First-principles data

## monoclinic Y4Fe4In (C2/m)
r2SCAN meta-GGA results
stiffness matrix element C44: 46.1 GPa
stiffness matrix element C55: 19.3 GPa
stiffness matrix element C66: 32.9 GPa
stiffness matrix element C15: -1.5 GPa
stiffness matrix element C25: -2.0 GPa
stiffness matrix element C35: -5.2 GPa

## monoclinic Hg2Mo2O7 (P2/c)
r²SCAN shifted to the HSE06 gap results
direct-transition absorption onset at α = 1 × 10⁴ cm⁻¹: 3.37 eV
computed blueshift of the absorption onset from the bandgap: 0.20 eV
direct-transition absorption onset at α = 10 × 10⁴ cm⁻¹: 3.65 eV
α_dir(589 nm): 0.00 per μm
ideal solar cell efficiency for a 0.5 μm thick absorber with direct absorption only: 1.7 %

## orthorhombic Sc6Pd5Ge (Immm)
r2SCAN meta-GGA results
ε″ (interband, 0.5 eV): 77
ε″ (interband, 0.75 eV): 35
ε″ (interband, 1 eV): 17
ε″ (interband, 1.25 eV): 12
ε″ (interband, 1.5 eV): 11
ε″ (interband, 2 eV): 6.6

## monoclinic KTlPu2Cl8 (P2/m)
r²SCAN+rVV10 results
magnetization M: 0.83 μB per atom

## MgNiAl3 (P21/m)
r2SCAN meta-GGA results
ε_1 at 633 nm: -7.1
optical dielectric constant (imaginary part, 633 nm): 27

## monoclinic CaNi3P2 (C2/m)
r2SCAN meta-GGA results
formation energy: -0.82 eV atom⁻¹

## orthorhombic K3NbO(AsO4)2 (Pnma)
HSE06 hybrid DFT results
computed bandgap: 5.01 eV

## hexagonal Ti6PtAs2 (P-62m)
r2SCAN meta-GGA results
computed E_g (with SOC): 0.00 eV

## MnAl2Ge (Cmcm)
r2SCAN meta-GGA results
occupation n_4p per Ge atom: 2.8
centroid of the occupied Ge 4p PDOS (E_F = 0): -4.09 eV

## orthorhombic TiCuGa (Cmcm)
r2SCAN meta-GGA results
ε″ (interband, 3 eV): 16
ε″ (interband, 5 eV): 13

## monoclinic Ca2ErRuO6 (P21/c)
r2SCAN meta-GGA results
formation energy: -2.76 eV atom⁻¹

## hexagonal Ti4InSnN2 (P-6m2)
r2SCAN meta-GGA results
avg. Im ε_inter for λ from 800 to 2500 nm: 34

## Mg3Hg2Se5 (I-4m2)
r²SCAN+rVV10 results
dE_g/dP: 41.1 meV/GPa
computed dE_g/d ln V: -2.12 eV
computed rate of change of the minimum vertical gap with the natural logarithm of volume: -2.12 eV
hydrostatic bulk modulus: 51.6 GPa

## monoclinic ordered K1.5Li0.5USe3 (C2/m)
r²SCAN+rVV10 results
magnetization M: 0.33 μB per atom

## Na2CeThTe4 (P2/m)
r²SCAN+rVV10 results
μ_Ce: 1.14 Bohr magnetons
μ_Th: 0.08 Bohr magnetons

## tetragonal Pt2PdSn (P4/mmm)
r2SCAN meta-GGA results
DOS at the Fermi level: 0.20 per eV per atom